Relaxed structures from a DFT study of an N vacancy near the interface of SiO2 on the polar faces of GaN

They can include metastable forms and reference structures, such as a clean host or a free molecule. Learned potentials proposed many of the starting structures, and made any amorphous part.

A periodic cell (Ga79H6N74O73Si33, charge +2, net moment 1 μB), relaxed in HSE06:
265
Lattice="11.4786 0 0 -0.4415 11.4701 0 0.483 -0.349 25.1699" pbc="T T T"
N 2.307 8.877 0.412
N 8.483 7.131 0.47
N 3.292 5.836 0.63
N 9.438 4.171 0.717
N 6.299 4.865 0.708
N 0.167 6.497 0.692
O 5.543 8.073 0.673
N 4.529 11.127 0.658
N 1.866 0.505 0.813
N 10.285 1.165 0.831
N 1.032 3.493 0.802
N 10.695 9.566 0.772
N 7.684 10.309 0.795
N 7.2 1.917 0.887
N 4.124 2.749 0.94
Ga 10.304 7.732 1.244
Ga 1.906 7.098 1.266
Ga 3.984 9.412 1.262
Ga 1.002 10.13 1.294
Ga 6.734 0.109 1.387
Ga 3.661 0.935 1.39
Ga 8.983 2.407 1.438
Ga 2.785 4.045 1.371
Ga 11.178 4.766 1.379
Ga 8.062 5.386 1.358
Ga 5.024 6.129 1.379
Ga 7.358 8.521 1.356
Ga 9.428 10.878 1.44
Ga 0.528 1.725 1.463
Ga 5.89 3.162 1.526
N 1.913 7.058 3.226
N 10.26 7.775 3.215
N 4.103 9.304 3.197
N 1.024 10.082 3.244
N 6.753 0.116 3.327
N 3.67 0.904 3.332
N 2.779 4.005 3.307
N 11.162 4.736 3.309
N 8.074 5.483 3.278
N 5.014 6.264 3.273
N 7.217 8.52 3.26
N 0.572 1.692 3.375
N 8.957 2.435 3.368
N 5.875 3.198 3.42
N 9.413 10.844 3.361
Ga 3.222 5.782 3.943
Ga 0.135 6.531 3.912
Ga 5.434 8.052 3.927
Ga 2.341 8.825 3.933
Ga 10.742 9.55 3.932
Ga 1.895 0.391 3.962
Ga 10.291 1.163 4.017
Ga 7.196 1.9 4.012
Ga 4.082 2.701 3.999
Ga 1.017 3.481 3.981
Ga 9.404 4.223 3.981
Ga 6.326 4.989 4.004
Ga 8.535 7.254 3.962
Ga 7.645 10.321 3.972
Ga 4.544 11.092 3.963
N 1.892 0.386 5.898
N 10.29 1.161 5.947
N 7.178 1.916 5.93
N 4.08 2.702 5.932
N 1.008 3.465 5.901
N 9.382 4.242 5.908
N 6.31 5.005 5.922
N 3.239 5.769 5.871
N 0.136 6.527 5.863
N 8.516 7.275 5.895
N 5.434 8.052 5.873
N 2.354 8.834 5.873
N 10.751 9.559 5.872
N 7.64 10.322 5.907
N 4.546 11.091 5.904
Ga 8.945 2.448 6.542
Ga 11.16 4.732 6.534
Ga 1.914 7.043 6.506
Ga 10.282 7.796 6.543
Ga 9.421 10.819 6.547
Ga 6.758 0.129 6.568
Ga 3.649 0.898 6.551
Ga 0.597 1.678 6.566
Ga 5.86 3.216 6.562
Ga 2.755 4 6.559
Ga 8.064 5.505 6.603
Ga 4.99 6.275 6.58
Ga 7.196 8.547 6.574
Ga 4.116 9.314 6.572
Ga 1.016 10.086 6.574
N 1.933 7.046 8.422
N 6.767 0.137 8.509
N 3.644 0.902 8.49
N 0.61 1.67 8.509
N 8.925 2.453 8.456
N 5.847 3.229 8.494
N 2.721 4.012 8.486
N 11.146 4.715 8.464
N 8.036 5.507 8.549
N 4.993 6.274 8.526
N 10.269 7.799 8.481
N 7.201 8.555 8.522
N 4.131 9.315 8.53
N 1.019 10.092 8.537
N 9.44 10.809 8.481
Ga 10.273 1.172 9.014
Ga 0.163 6.52 9.006
Ga 7.166 1.947 9.13
Ga 4.052 2.728 9.062
Ga 9.378 4.22 9.134
Ga 2.337 8.797 9.142
Ga 4.547 11.133 9.122
Ga 1.91 0.397 9.23
Ga 0.978 3.46 9.194
Ga 6.266 4.984 9.247
Ga 3.218 5.773 9.18
Ga 8.517 7.283 9.199
Ga 5.464 8.028 9.208
Ga 10.752 9.543 9.213
Ga 7.678 10.341 9.164
N 10.235 1.186 10.882
N 3.988 2.76 10.939
N 0.222 6.523 10.866
N 7.124 1.96 11.069
N 9.356 4.211 11.066
N 3.228 5.768 11.096
N 2.377 8.806 11.084
N 7.744 10.372 11.101
N 4.534 11.155 11.095
N 0.895 3.432 11.204
N 6.215 4.959 11.25
N 8.511 7.273 11.163
N 5.485 8.057 11.213
N 10.792 9.489 11.24
N 1.931 0.409 11.274
Ga 4.131 9.346 11.474
Ga 11.102 4.849 11.613
Ga 6.802 0.163 11.689
Ga 3.749 1.052 11.736
Ga 0.432 1.573 11.708
Ga 8.922 2.417 11.656
Ga 5.717 3.121 11.726
Ga 10.348 7.597 11.675
Ga 9.541 10.913 11.674
Ga 2.716 4 11.786
Ga 8.018 5.456 11.773
Ga 1.896 7.004 11.78
Ga 7.274 8.624 11.876
Ga 1.097 10.037 11.923
Ga 4.911 6.275 11.963
O 10.611 6.064 13.055
O 10.966 0.351 13.168
O 4.872 2.065 13.204
H 2.732 3.928 13.313
H 1.674 6.943 13.292
O 6.644 -0.165 13.423
O 8.942 1.996 13.413
O 8.173 5.337 13.563
O 7.418 8.951 13.661
O 1.466 9.768 13.666
O 4.776 6.424 13.781
Si 9.826 0.94 14.241
Si 9.593 5.595 14.252
Si 7.082 10.366 14.381
O 8.506 11.128 14.719
Si 4.941 2.429 14.816
O 6.035 3.643 14.898
O 10.13 4.255 14.95
O 3.11 8.066 14.957
Si 2.366 9.497 14.96
O 3.549 10.618 14.958
Si 3.911 6.675 15.124
O 3.493 2.907 15.349
O 2.815 5.472 15.292
O 9.613 6.819 15.31
O 10.569 1.688 15.461
O 5.413 1.191 15.726
O 0.964 3.502 15.667
O 6.117 10.246 15.689
Si 10.878 3.213 15.925
Si 2.471 4.026 15.919
Si 4.747 11.069 15.954
O 7.356 5.84 16.067
Si 6.753 4.316 16.187
O 1.51 9.614 16.316
O 4.766 6.768 16.542
Si 8.506 6.94 16.467
O 7.883 3.302 16.721
O 8.175 8.516 16.692
O 10.475 9.872 16.884
O 5.605 4.439 17.33
O 10.335 3.361 17.464
O 2.567 4.159 17.505
Si 0.472 9.604 17.52
Si 9 9.649 17.515
O 4.268 10.778 17.474
O 8.081 10.966 17.709
Si 5.243 5.931 17.867
O 9.088 6.484 17.91
Si 8.812 3.212 18.048
O 0.526 8.178 18.316
O 0.865 10.793 18.57
O 6.569 6.416 18.726
O 8.565 1.83 18.829
Si 2.707 4.88 18.917
O 4.026 5.828 18.924
Si 4.873 -0.184 18.991
Si 7.989 0.338 18.996
O 9.365 9.219 19.048
O 8.352 4.359 19.114
Si 8.104 5.961 19.083
O 6.401 0.293 19.18
O 3.946 1.129 19.223
O 1.419 5.806 19.262
Si 0.964 7.315 19.61
O 2.869 3.644 19.93
O 4.033 10.046 20.001
Si 1.181 -0.148 20.094
Si 3.115 2.09 20.231
O 1.641 1.387 20.32
O 2.248 8.039 20.283
Si 9.399 10.135 20.385
O 8.14 11.132 20.359
O 8.568 6.592 20.508
O 10.697 11.076 20.577
O 11.188 7.213 20.674
Si 2.876 9.377 20.921
O 1.694 10.46 21.075
Si 9.714 7.42 21.291
O 9.341 8.977 21.511
O 4.021 2.192 21.573
O 5.227 0.001 22.428
O 3.305 8.931 22.468
Si 4.801 1.51 22.775
O 9.647 6.891 22.87
O 4.948 4.628 23.389
O 2.481 5.472 23.417
O 6.032 2.313 23.505
O 1.045 7.807 23.534
O 9.769 2.282 23.601
O 11.183 4.635 23.573
O 1.002 1.143 23.703
O 8.556 4.635 23.73
O 6.995 6.424 23.702
O 7.451 8.72 23.748
Si 2.292 8.774 23.749
O 9.62 10.585 23.73
O 4.611 7.169 23.812
O 1.723 10.282 23.835
O 7.522 -0.193 23.902
O 3.611 1.217 23.915
Ga 0.834 6.025 23.901
Si 8.604 6.333 23.933
Ga 5.38 10.584 23.854
Ga 10.735 0.797 24.03
Ga 6.529 4.043 23.966
Si 3.929 5.66 24
Si 9.965 3.769 24.105
Si 6.105 7.767 24.082
Si 2.281 0.361 24.227
Si 8.156 10.154 24.198
H 11.135 9.281 24.922
H 7.633 1.518 25.034
H 1.489 3.086 24.952
H 4.666 2.372 25.096

A periodic cell (Ga79H6N74O73Si33, charge +1), relaxed in HSE06:
265
Lattice="11.4786 0 0 -0.4415 11.4701 0 0.483 -0.349 25.1699" pbc="T T T"
N 8.419 7.25 0.5
N 2.287 8.876 0.454
N 4.558 11.086 0.631
N 9.361 4.225 0.682
N 6.241 4.898 0.715
N 3.226 5.785 0.687
N 0.107 6.51 0.697
O 5.407 8.076 0.695
N 1.864 0.49 0.839
N 0.997 3.506 0.825
N 10.686 9.598 0.807
N 7.711 10.39 0.839
N 10.297 1.232 0.88
N 7.174 1.938 0.866
N 4.096 2.746 0.939
Ga 10.256 7.766 1.249
Ga 3.695 0.908 1.34
Ga 11.106 4.769 1.349
Ga 7.999 5.46 1.263
Ga 1.858 7.087 1.269
Ga 3.969 9.423 1.308
Ga 0.995 10.128 1.321
Ga 6.719 0.135 1.367
Ga 8.952 2.464 1.415
Ga 2.749 4.021 1.408
Ga 4.977 6.141 1.376
Ga 7.29 8.605 1.37
Ga 0.546 1.741 1.488
Ga 5.865 3.196 1.507
Ga 9.449 10.94 1.483
N 8.043 5.521 3.241
N 1.881 7.066 3.239
N 10.234 7.8 3.228
N 4.072 9.321 3.24
N 6.732 0.141 3.327
N 3.662 0.91 3.317
N 2.755 4.005 3.339
N 11.131 4.747 3.3
N 4.978 6.284 3.284
N 7.172 8.559 3.275
N 1.006 10.091 3.273
N 0.567 1.703 3.402
N 8.932 2.461 3.363
N 5.852 3.214 3.415
N 9.403 10.872 3.399
Ga 3.197 5.79 3.943
Ga 0.101 6.54 3.902
Ga 8.499 7.275 3.942
Ga 5.402 8.064 3.938
Ga 2.315 8.829 3.947
Ga 10.723 9.566 3.945
Ga 1.894 0.402 3.962
Ga 10.273 1.199 4.016
Ga 7.175 1.922 3.999
Ga 4.067 2.701 3.991
Ga 0.987 3.499 3.985
Ga 9.361 4.258 3.953
Ga 6.307 5.012 3.976
Ga 7.622 10.353 3.973
Ga 4.529 11.11 3.964
N 1.882 0.395 5.907
N 7.161 1.93 5.928
N 4.065 2.708 5.934
N 0.987 3.479 5.91
N 9.358 4.259 5.896
N 6.291 5.017 5.912
N 3.219 5.778 5.879
N 0.114 6.537 5.864
N 8.494 7.291 5.889
N 5.415 8.061 5.888
N 2.335 8.841 5.891
N 10.734 9.571 5.888
N 7.623 10.337 5.915
N 4.532 11.102 5.915
N 10.273 1.179 5.954
Ga 8.926 2.466 6.53
Ga 5.845 3.228 6.549
Ga 11.136 4.743 6.523
Ga 1.894 7.048 6.504
Ga 10.26 7.805 6.535
Ga 9.404 10.835 6.541
Ga 6.743 0.144 6.565
Ga 3.637 0.908 6.552
Ga 0.583 1.688 6.559
Ga 2.739 4.007 6.551
Ga 8.042 5.52 6.587
Ga 4.973 6.281 6.573
Ga 7.179 8.561 6.57
Ga 4.099 9.324 6.574
Ga 1.001 10.097 6.575
N 1.92 7.05 8.424
N 6.755 0.145 8.512
N 3.634 0.907 8.497
N 0.599 1.675 8.509
N 8.912 2.46 8.451
N 5.835 3.235 8.49
N 2.71 4.016 8.485
N 11.132 4.72 8.46
N 8.023 5.514 8.541
N 4.981 6.277 8.526
N 10.255 7.804 8.48
N 7.189 8.562 8.525
N 4.119 9.32 8.539
N 1.007 10.098 8.542
N 9.427 10.816 8.482
Ga 10.261 1.18 9.005
Ga 0.15 6.525 8.994
Ga 7.156 1.955 9.124
Ga 4.042 2.734 9.059
Ga 9.364 4.226 9.12
Ga 2.324 8.801 9.138
Ga 4.537 11.139 9.121
Ga 1.899 0.402 9.225
Ga 0.967 3.465 9.18
Ga 6.257 4.989 9.237
Ga 3.206 5.776 9.174
Ga 8.504 7.287 9.192
Ga 5.453 8.03 9.203
Ga 10.74 9.549 9.204
Ga 7.667 10.348 9.157
N 10.228 1.187 10.876
N 3.982 2.762 10.94
N 0.215 6.524 10.855
N 7.119 1.961 11.068
N 9.35 4.21 11.052
N 3.221 5.768 11.093
N 2.367 8.804 11.082
N 7.737 10.372 11.098
N 4.529 11.154 11.099
N 0.89 3.431 11.196
N 6.212 4.957 11.244
N 8.504 7.271 11.163
N 5.478 8.054 11.217
N 10.786 9.489 11.24
N 1.925 0.408 11.274
Ga 4.122 9.344 11.466
Ga 11.097 4.846 11.593
Ga 6.796 0.163 11.686
Ga 3.742 1.052 11.73
Ga 0.427 1.574 11.696
Ga 8.918 2.419 11.65
Ga 5.713 3.121 11.72
Ga 10.342 7.596 11.662
Ga 9.535 10.913 11.662
Ga 2.708 4 11.784
Ga 8.015 5.45 11.765
Ga 1.887 7.002 11.773
Ga 7.268 8.623 11.869
Ga 1.091 10.036 11.922
Ga 4.908 6.266 11.956
O 10.622 6.044 13.042
O 10.977 0.352 13.157
O 4.87 2.053 13.201
H 2.716 3.929 13.314
H 1.663 6.931 13.285
O 6.662 -0.153 13.426
O 8.959 2.002 13.411
O 8.191 5.294 13.552
O 7.422 8.952 13.654
O 1.48 9.758 13.665
O 4.794 6.353 13.781
Si 9.842 0.941 14.231
Si 9.609 5.572 14.237
Si 7.098 10.368 14.376
O 8.526 11.125 14.708
Si 4.954 2.41 14.812
O 6.062 3.612 14.885
O 3.161 8.045 14.899
Si 2.396 9.465 14.942
O 10.158 4.25 14.961
O 3.569 10.597 14.952
Si 3.938 6.648 15.12
O 3.512 2.901 15.348
O 2.831 5.463 15.341
O 9.624 6.816 15.272
O 10.595 1.682 15.451
O 5.417 1.172 15.728
O 0.988 3.495 15.702
O 6.141 10.241 15.687
Si 10.9 3.202 15.934
Si 2.498 4.007 15.955
O 7.381 5.818 16.037
Si 4.761 11.049 15.954
Si 6.783 4.294 16.169
O 1.56 9.528 16.312
Si 8.53 6.92 16.441
O 4.8 6.767 16.532
O 7.908 3.28 16.713
O 8.205 8.496 16.678
O 10.535 9.807 16.871
O 5.632 4.428 17.305
O 10.353 3.334 17.47
O 2.618 4.096 17.544
Si 0.529 9.539 17.523
Si 9.053 9.616 17.499
O 4.284 10.739 17.468
O 8.159 10.95 17.686
Si 5.286 5.921 17.848
O 9.13 6.44 17.865
Si 8.828 3.187 18.049
O 0.588 8.122 18.335
O 0.936 10.746 18.543
O 6.617 6.413 18.686
O 8.576 1.803 18.824
O 4.084 5.806 18.918
Si 4.915 -0.23 18.988
Si 8.041 0.294 18.985
Si 2.789 4.827 18.953
O 9.412 9.181 19.026
O 8.371 4.343 19.102
Si 8.148 5.949 19.056
O 6.454 0.213 19.151
O 4.023 1.105 19.212
O 1.503 5.753 19.295
Si 1.028 7.26 19.637
O 3.013 3.608 19.978
O 4.057 10.013 20.002
Si 1.232 -0.161 20.058
O 1.705 1.371 20.268
Si 3.202 2.036 20.26
O 2.291 8.012 20.316
O 8.189 11.079 20.339
Si 9.468 10.103 20.36
O 8.611 6.615 20.451
O 10.736 11.089 20.499
O 11.247 7.118 20.677
Si 2.902 9.366 20.946
O 1.716 10.448 21.064
Si 9.774 7.367 21.285
O 9.493 8.951 21.482
O 4.071 2.023 21.62
O 5.331 -0.153 22.462
O 3.313 8.958 22.498
Si 4.883 1.342 22.823
O 9.623 6.792 22.828
O 6.044 2.228 23.537
O 4.962 4.586 23.456
O 11.057 4.636 23.532
O 2.373 5.15 23.522
O 1.137 7.685 23.507
O 9.753 2.288 23.603
O 8.344 4.501 23.637
O 1.109 1.2 23.722
O 6.894 6.701 23.676
O 4.306 7.045 23.85
Si 2.301 8.729 23.781
O 8.227 8.672 23.812
Ga 5.551 10.272 23.766
O 9.839 10.721 23.801
O 7.191 11.1 23.802
Ga 6.593 3.985 23.914
Ga 0.776 5.931 23.902
Si 8.485 7.082 23.927
O 1.651 10.218 23.867
O 3.695 1.043 23.953
Si 9.776 3.827 24.03
Ga 10.838 0.948 24.075
Si 3.819 5.478 24.058
Si 5.724 7.801 24.061
Si 2.305 0.299 24.249
Si 8.407 10.199 24.238
H 7.598 1.555 25.012
H 1.484 3.088 24.975
H 11.129 9.363 24.961
H 4.649 2.399 25.093

A periodic cell (Ga79H6N74O73Si33, net moment 1 μB), relaxed in HSE06:
265
Lattice="11.4786 0 0 -0.4415 11.4701 0 0.483 -0.349 25.1699" pbc="T T T"
N 2.347 8.842 0.442
N 8.385 7.255 0.497
N 9.373 4.216 0.697
N 3.269 5.797 0.711
N 0.106 6.509 0.719
N 4.579 11.179 0.711
N 6.229 4.918 0.751
N 10.717 9.579 0.822
N 1.881 0.468 0.853
N 10.292 1.199 0.916
N 7.187 1.954 0.917
N 1.015 3.494 0.861
N 7.669 10.321 0.865
N 4.096 2.743 0.981
Ga 4.183 9.301 1.095
Ga 10.22 7.76 1.246
Ga 7.997 5.463 1.259
Ga 1.884 7.082 1.271
Ga 1.051 10.09 1.318
Ga 6.76 0.144 1.441
Ga 3.689 0.913 1.414
Ga 8.969 2.462 1.442
Ga 2.776 4.043 1.443
Ga 11.118 4.763 1.367
Ga 5.054 6.342 1.369
Ga 7.044 8.51 1.381
Ga 0.553 1.717 1.495
Ga 5.861 3.222 1.54
Ga 9.429 10.883 1.487
N 1.892 7.06 3.247
N 10.24 7.79 3.236
N 4.104 9.323 3.203
N 11.14 4.742 3.321
N 8.053 5.515 3.252
N 4.983 6.277 3.33
N 7.186 8.554 3.333
N 1.022 10.081 3.278
N 6.755 0.143 3.381
N 3.665 0.912 3.37
N 0.576 1.694 3.416
N 8.945 2.459 3.392
N 5.86 3.212 3.449
N 2.763 4.002 3.373
N 9.411 10.859 3.413
Ga 0.114 6.542 3.899
Ga 8.503 7.275 3.946
Ga 5.403 8.068 3.947
Ga 2.363 8.832 3.914
Ga 10.739 9.554 3.94
Ga 1.897 0.389 3.974
Ga 10.281 1.185 4.018
Ga 7.186 1.926 4.023
Ga 4.076 2.703 4.018
Ga 0.994 3.491 3.993
Ga 9.368 4.261 3.963
Ga 6.309 5.02 3.983
Ga 3.215 5.792 3.95
Ga 7.636 10.33 3.99
Ga 4.537 11.08 3.956
N 1.886 0.391 5.924
N 0.992 3.474 5.925
N 9.366 4.257 5.914
N 6.301 5.016 5.932
N 3.223 5.775 5.898
N 0.123 6.535 5.873
N 8.504 7.285 5.909
N 5.419 8.061 5.918
N 2.349 8.839 5.886
N 10.743 9.566 5.895
N 7.634 10.335 5.942
N 4.54 11.098 5.927
N 10.281 1.174 5.967
N 7.169 1.931 5.955
N 4.072 2.708 5.963
Ga 8.937 2.464 6.537
Ga 11.144 4.744 6.526
Ga 1.902 7.052 6.5
Ga 10.268 7.801 6.536
Ga 9.414 10.83 6.546
Ga 6.75 0.14 6.568
Ga 3.646 0.902 6.552
Ga 0.588 1.684 6.564
Ga 5.854 3.232 6.56
Ga 2.743 4.008 6.557
Ga 8.05 5.519 6.594
Ga 4.979 6.282 6.575
Ga 7.185 8.556 6.573
Ga 4.106 9.322 6.577
Ga 1.012 10.087 6.569
N 1.924 7.052 8.431
N 6.761 0.145 8.525
N 3.638 0.907 8.506
N 0.603 1.675 8.521
N 8.919 2.46 8.464
N 5.84 3.236 8.506
N 2.713 4.017 8.497
N 11.137 4.722 8.471
N 4.985 6.276 8.539
N 10.26 7.804 8.491
N 7.195 8.561 8.538
N 1.012 10.096 8.547
N 9.434 10.816 8.495
N 8.029 5.514 8.557
N 4.122 9.321 8.555
Ga 10.265 1.179 9.01
Ga 0.156 6.526 8.997
Ga 7.161 1.955 9.126
Ga 4.045 2.734 9.058
Ga 9.369 4.227 9.125
Ga 2.328 8.801 9.141
Ga 4.542 11.139 9.121
Ga 1.903 0.4 9.221
Ga 0.972 3.466 9.181
Ga 6.261 4.99 9.241
Ga 3.21 5.779 9.175
Ga 8.509 7.288 9.195
Ga 5.458 8.03 9.202
Ga 10.746 9.549 9.204
Ga 7.671 10.347 9.16
N 10.23 1.19 10.886
N 3.983 2.764 10.943
N 0.218 6.526 10.863
N 7.122 1.963 11.075
N 9.353 4.212 11.063
N 3.223 5.771 11.099
N 2.368 8.807 11.091
N 7.739 10.375 11.108
N 4.531 11.156 11.105
N 0.893 3.435 11.203
N 8.507 7.274 11.174
N 5.481 8.056 11.224
N 10.789 9.492 11.245
N 1.925 0.409 11.281
N 6.213 4.961 11.254
Ga 4.125 9.345 11.46
Ga 11.1 4.848 11.597
Ga 6.797 0.166 11.687
Ga 3.742 1.053 11.725
Ga 0.432 1.579 11.692
Ga 8.919 2.421 11.655
Ga 5.715 3.124 11.718
Ga 10.345 7.602 11.66
Ga 9.537 10.914 11.666
Ga 2.711 4.003 11.783
Ga 8.017 5.454 11.767
Ga 1.889 7.004 11.777
Ga 7.269 8.627 11.874
Ga 1.091 10.038 11.924
Ga 4.91 6.272 11.955
O 10.625 6.045 13.052
O 10.963 0.342 13.171
O 4.868 2.065 13.206
H 2.718 3.932 13.314
H 1.666 6.937 13.29
O 6.654 -0.142 13.43
O 8.953 2.006 13.419
O 8.186 5.307 13.558
O 7.408 8.959 13.663
O 1.461 9.765 13.674
O 4.786 6.373 13.783
Si 9.831 0.941 14.238
Si 9.605 5.58 14.24
Si 7.082 10.376 14.382
O 8.507 11.134 14.727
Si 4.947 2.427 14.81
O 6.052 3.631 14.889
O 3.153 8.065 14.91
O 10.143 4.257 14.969
Si 2.377 9.48 14.95
O 3.543 10.62 14.962
Si 3.925 6.663 15.116
O 2.813 5.48 15.324
O 9.616 6.824 15.277
O 3.505 2.917 15.35
O 10.584 1.686 15.458
O 5.411 1.19 15.728
O 0.977 3.5 15.691
O 6.115 10.249 15.689
Si 10.889 3.206 15.935
Si 2.484 4.024 15.94
O 7.365 5.836 16.039
Si 4.743 11.069 15.957
Si 6.771 4.311 16.173
O 1.538 9.536 16.319
Si 8.517 6.936 16.441
O 4.781 6.773 16.533
O 7.898 3.297 16.715
O 8.192 8.512 16.672
O 10.512 9.842 16.87
O 5.62 4.439 17.31
O 10.344 3.344 17.472
O 2.598 4.13 17.527
Si 0.501 9.557 17.527
Si 9.03 9.638 17.497
O 4.264 10.776 17.472
O 8.127 10.967 17.685
Si 5.267 5.932 17.852
O 9.111 6.457 17.866
Si 8.818 3.202 18.052
O 0.531 8.138 18.332
O 0.92 10.758 18.549
O 6.597 6.424 18.687
O 8.568 1.817 18.825
Si 2.753 4.858 18.938
O 4.061 5.822 18.917
Si 4.894 -0.196 18.994
Si 8.022 0.311 18.99
O 9.384 9.197 19.02
O 8.358 4.359 19.1
Si 8.131 5.965 19.06
O 6.434 0.249 19.151
O 4.002 1.138 19.226
O 1.468 5.783 19.273
Si 0.983 7.283 19.637
O 2.952 3.635 19.957
O 4.036 10.039 19.988
Si 1.213 -0.152 20.067
O 1.674 1.386 20.263
Si 3.16 2.07 20.258
O 2.256 8.044 20.281
O 8.17 11.089 20.338
Si 9.447 10.108 20.363
O 8.585 6.631 20.451
O 10.716 11.094 20.496
O 11.214 7.122 20.685
Si 2.888 9.379 20.936
O 1.707 10.468 21.07
Si 9.743 7.366 21.314
O 9.483 8.958 21.478
O 4.021 2.109 21.619
O 5.318 -0.055 22.444
O 3.341 8.944 22.452
Si 4.832 1.43 22.817
O 9.559 6.787 22.839
Si 5.566 7.585 23.226
O 4.925 4.486 23.48
O 11.018 4.647 23.52
O 1.223 7.608 23.479
O 6.03 2.222 23.57
O 9.794 2.253 23.622
O 8.333 4.418 23.641
O 1.091 1.107 23.728
O 2.306 4.926 23.654
O 6.845 6.595 23.683
O 4.142 6.886 23.656
O 8.154 8.667 23.743
O 7.72 -0.271 23.823
Si 2.382 8.659 23.784
O 3.664 1.073 23.947
Ga 0.78 5.884 23.938
Si 8.408 7.093 23.942
O 1.737 10.164 23.88
O 9.844 10.64 23.875
Ga 5.542 10.703 23.947
Si 9.776 3.794 24.043
Ga 6.583 3.991 23.98
Ga 10.823 0.882 24.117
Si 3.765 5.357 24.089
O 5.498 8.872 24.225
Si 2.315 0.255 24.264
Si 8.377 10.153 24.274
H 1.522 3.111 25.009
H 11.144 9.354 24.978
H 7.63 1.558 25.064
H 4.645 2.381 25.136
